MS2 gives a P-for-S substitution in thiospinel Co2CuS4 (12.5% P-doped) a near-Fermi-level density of states (DOS, window half-width ≈ 0.4 eV) of 0.412 states/eV per atom.
PBEsol gives neutral Al on the Sc site in rhombohedral AlScMgO4 [R3m] (28-atom simulation cell) a mean outward NN displacement Δr around the defect of -0.129 angstrom and a largest host-atom relaxation distance of 0.152 angstrom.
MACE-MPA-0 (machine-learned potential) gives a vanadium-for-Hf substitution in rock-salt HfN (1 of 16 replaced) a substitutional energy of 1.42 eV.
LDA gives Cu2InGaO4 [P-3m1] a calculated lowest direct band-gap energy E_dir of 0.971 eV.
PBE gives a Hg-for-In substitution (site 2 of 2) in triclinic Al3In2CuO8 [P1] (1 of 4 replaced) a near-Fermi-level density of states (DOS, window half-width ≈ 0.4 eV) of 0.130 states/eV per atom, a spin polarisation in the vicinity of the Fermi level of -84.90 %, a net μ_spin per cell of 1.016 Bohr magnetons and a highest spin moment of any atom of 0.365 Bohr magnetons.
PBE gives zinc-blende CdO(110) (film thickness 14.2 Å) a calculated E_gap of 0.30 eV. When bulk CdO (Fm-3m) is measured, the optical gap is 2.5 eV (direct).
SevenNet-l3i5+D3(BJ) (machine-learned potential) predicts that Zn substituting for Ga (site 1 of 3) in InGa3S4 [P3m1] (1 in 12) has a substitutional energy of 0.59 eV.
r2SCAN gives cubic double perovskite NbYBa2O6 a cell parameter a of 8.460 angstrom, a mass density of 6.060 g/cm³, an average nearest-neighbor distance ⟨dNN⟩ of 2.219 angstrom and a smallest interatomic separation of 1.995 angstrom. In experiments on it, a = 8.436 Å and the density is 6.11 g/cm³.